{"formula": "orthorhombic perovskite CeRhO3", "xc": "r2SCAN+U", "net spin moment [Bohr magnetons per atom]": 0.20}
{"formula": "WMo4Si3", "sg": "I4/mcm, No. 140", "xc": "r²SCAN", "net spin moment [Bohr magnetons per atom]": 0.00}
{"formula": "Li2AgSb", "sg": "Cmcm, No. 63", "xc": "r2SCANh", "net spin moment [Bohr magnetons per atom]": 0.00}
{"formula": "LaNi2Ir3", "sg": "P6/mmm", "xc": "r²SCAN", "net spin moment [Bohr magnetons per atom]": 0.00}
{"formula": "Ni9As8", "sg": "Fm-3m, No. 225", "xc": "GGA-PBEsol", "net spin moment [Bohr magnetons per atom]": 0.00}
{"formula": "CsAlTe2", "sg": "C2/c", "xc": "r2SCAN+rVV10", "net spin moment [Bohr magnetons per atom]": 0.00}
{"formula": "Sr3Au4Al4", "sg": "I-43m", "xc": "r²SCAN", "net spin moment [Bohr magnetons per atom]": 0.00}
{"formula": "Ba2TiPoO6", "sg": "Fm-3m, No. 225", "xc": "r²SCAN", "net spin moment [Bohr magnetons per atom]": 0.00}
{"formula": "Cs2Ni3PdTe4", "sg": "C222, No. 21", "xc": "r²SCAN", "remark": "the magnetic order is undecided", "net spin moment [Bohr magnetons per atom]": 0.31}
{"formula": "ZrInB", "sg": "P-3m1, No. 164", "xc": "r2SCAN+rVV10", "net spin moment [Bohr magnetons per atom]": 0.00}
{"formula": "Cr2TiN2H", "sg": "P-3m1", "xc": "r²SCAN", "net spin moment [Bohr magnetons per atom]": 0.00}
{"formula": "Ca9Ge2S8", "sg": "P2_1/m, No. 11", "xc": "r²SCAN", "net spin moment [Bohr magnetons per atom]": 0.00}
{"formula": "Ca3CdTa4O14", "sg": "R-3m, No. 166", "xc": "r²SCAN", "net spin moment [Bohr magnetons per atom]": 0.00}
{"formula": "Sr9Ge2S8", "sg": "P2, No. 3", "xc": "r²SCAN", "net spin moment [Bohr magnetons per atom]": 0.00}
{"formula": "ScSb2", "sg": "P4/nmm, No. 129", "xc": "r2SCAN+rVV10", "net spin moment [Bohr magnetons per atom]": 0.00}
{"formula": "ScAuGe", "sg": "P6_3mc, No. 186", "xc": "r²SCAN", "net spin moment [Bohr magnetons per atom]": 0.00}
{"formula": "Hg3(HF)2(OH)3F3", "sg": "P21", "xc": "r2SCAN+rVV10", "net spin moment [Bohr magnetons per atom]": 0.00}
{"formula": "LaZr2N3", "sg": "Immm, No. 71", "xc": "r²SCAN", "net spin moment [Bohr magnetons per atom]": 0.00}
{"formula": "Ba6PdTi23O54", "sg": "Pm, No. 6", "xc": "r²SCAN", "net spin moment [Bohr magnetons per atom]": 0.00}
{"formula": "B1 MgTe", "xc": "r2SCAN+rVV10", "net spin moment [Bohr magnetons per atom]": 0.00}
{"formula": "omega-Zr", "sg": "P6/mmm, No. 191", "xc": "r²SCAN", "net spin moment [Bohr magnetons per atom]": 0.00}
{"formula": "Ni7Si2", "sg": "P-31m", "xc": "r²SCAN", "net spin moment [Bohr magnetons per atom]": 0.15}
{"formula": "Hf2TaOs4In", "sg": "P4/mmm", "xc": "r²SCAN", "net spin moment [Bohr magnetons per atom]": 0.00}
{"formula": "Li6CdGe3Te2S8", "sg": "C2, No. 5", "xc": "r²SCAN", "net spin moment [Bohr magnetons per atom]": 0.00}